r2SCAN gives AlB2-type ThNi₂ (ISPIN = 1) a density of 10.67 g/cm³, a cohesive energy of 5.45 eV/atom and a states at Fermi level of 1.08 per eV per atom. r2SCAN predicts that Mg(BrO3)2 (P21/c) has a density of 3.24 g/cm³, an energy above competing phases of 189 meV/atom and a cohesive energy of 2.87 eV/atom. PBE predicts that monoclinic PdPS (C2/c, #15) has a density of 4.55 g/cm³, an energy above competing phases of -53 meV/atom and a cohesive energy of 3.87 eV/atom. Experiment gives PdPS (Pbcn) a density of 5.23 g/cm³ (single crystal, from lattice constants, X-ray diffraction). r²SCAN+U predicts that rhombohedral InGaO₃ (R3c, #161) (ISPIN = 1) has a density of 7.03 g/cm³. r²SCAN+rVV10 gives Cs3BiS3 (P213) a density of 4.38 g/cm³, an energy above competing phases of -79 meV/atom and a cohesive energy of 3.18 eV/atom. PBE predicts that trigonal Ba₂PtCl₂ (P3̄m1, #164) has a density of 5.32 g/cm³, an energy above competing phases of 130 meV/atom and a cohesive energy of 4.20 eV/atom. r2SCAN gives trigonal YTh₂Mg₃ (P3̄m1, #164) a density of 6.16 g/cm³, an energy above competing phases of 80 meV/atom, a cohesive energy of 3.51 eV/atom and a states at Fermi level of 0.79 per eV per atom. r2SCAN gives monoclinic NaLaNiWO₆ (P2₁, #4) a density of 7.02 g/cm³, an energy above competing phases of -3 meV/atom and a cohesive energy of 6.00 eV/atom. r2SCAN predicts that tetragonal V₅Sb₄ (I4/m, #87) has a density of 6.68 g/cm³, an energy above competing phases of 65 meV/atom, a cohesive energy of 3.94 eV/atom and a states at Fermi level of 0.31 per eV per atom. r²SCAN+rVV10 gives orthorhombic PbNi₃O₆ (Cmcm, #63) a density of 6.60 g/cm³ and a cohesive energy of 4.59 eV/atom. r²SCAN+rVV10 predicts that tetragonal Ca₂CuO₂Br₂ (I4/mmm, #139) has a density of 4.38 g/cm³, an energy above competing phases of -15 meV/atom and a cohesive energy of 4.66 eV/atom. r2SCAN predicts that triclinic Sr₂CoSbO₆ (P1̄, #2) has a density of 6.22 g/cm³ and a cohesive energy of 5.00 eV/atom. r2SCAN gives orthorhombic Cs₂La₃YCl₁₄ (Cmcm, #63) a density of 3.51 g/cm³, an energy above competing phases of 47 meV/atom and a cohesive energy of 4.42 eV/atom. r²SCAN+rVV10 gives RbAlSb2 (P21) a density of 4.20 g/cm³ and a cohesive energy of 2.96 eV/atom. r2SCAN gives defect chalcopyrite MnGa₂S₄ a density of 3.50 g/cm³, an energy above competing phases of -27 meV/atom and a cohesive energy of 3.88 eV/atom. When MnGa2S4 (α, C2/c) is measured, the density is 3.6 g/cm³ (X-ray density). r²SCAN+rVV10 predicts that HgZn2Cl6 (C2/m) has a density of 4.20 g/cm³ and a cohesive energy of 2.51 eV/atom.